DFT results

| crystal | symmetry | system | method | remark | result |
|---|---|---|---|---|---|
| InB$_3$P$_2$Sb$_2$ | C2 | - | r2SCAN+rVV10 | - | formation energy 0.16 eV per atom |
| CsRbCaF4 | I4mm | - | rSCAN | doubtful | orientationally averaged effective hole mass (harmonic average) 3.087 m_e |
| hexagonal MoP | - | biaxial ε$_∥$ = -1.5%, (11$\bar{2}$0) plane | mTASK | - | DOS near E$_F$ (about ±0.2 eV) 0.348 states/eV per atom; mean magnitude of the group velocity on the Fermi surface 6.832 10⁵ m/s |
| Ti4WMo3C4 | R3m | - | DFT (PBEsol) | - | lowest q = 0 optical phonon frequency ν$_{opt}$ (minus sign if imaginary) 136.2 1/cm |
| Ba$_2$ZnH$_6$ (barium zinc hydride) | P$\bar{3}$m1 | biaxial ε$_∥$ = -1.2%, (0001) plane | r2SCAN meta-GGA | - | lowest q = 0 optical phonon frequency ν$_{opt}$ (minus sign if imaginary) 97.89 1/cm; relative permittivity ε$_r$ (electronic contribution, averaged over directions) 5.307; directionally averaged long-wavelength refractive index 2.304; refractive index difference n$_e$ − n$_o$ -0.076 |
| Sn2PbSi5 | Cmm2 | - | DFT (PBEsol) | metallic, and in good metals electrons carry most of the heat; the lattice part leaves out scattering by electrons, so may be too high | lowest q = 0 optical phonon frequency ν$_{opt}$ (minus sign if imaginary) 31.54 1/cm; average lattice thermal conductivity at 300 K 10.29 W/(m K); average κ$_L$ at 300 K (isotopically pure) 10.68 W/(m K) |
| C15 TiCr$_2$ | - | - | SCAN | - | DOS near E$_F$ (about ±0.2 eV) 0.500 states/eV per atom |
| Pt$_4$Al$_3$Sn$_5$ intermetallic | P$\bar{4}$3m | - | DFT (PBEsol) | - | formation energy -0.63 eV per atom |
| Fe$_3$GaSi$_2$ (iron gallium silicide) | P6/mmm | biaxial ε$_∥$ = -0.8%, (0001) plane | PBEsol+DMFT | - | calculated bandgap energy 0.00 eV |
| SnPtO4 | P2/m | - | HSE06 hybrid DFT | - | calculated direct band gap 1.977 eV |
| Na$_2$PbZnF$_6$ (sodium lead zinc fluoride) | Fm$\bar{3}$m | - | DFT (PBEsol) | - | lowest q = 0 optical phonon frequency ν$_{opt}$ (minus sign if imaginary) -132.0 1/cm; relative permittivity ε$_r$ (electronic contribution, averaged over directions) 2.542; directionally averaged long-wavelength refractive index 1.594; refractive index difference n$_e$ − n$_o$ 0.000 |
| NbTa$_2$Mo intermetallic | F$\bar{4}$3m | fixed NbW$_2$Mo cell | r2SCAN meta-GGA | - | DOS near E$_F$ (about ±0.2 eV) 0.965 states/eV per atom; Drude plasma energy ħω_p averaged over directions 8.956 eV; direction-averaged ρλ 4.778 10⁻¹⁶ Ω m² |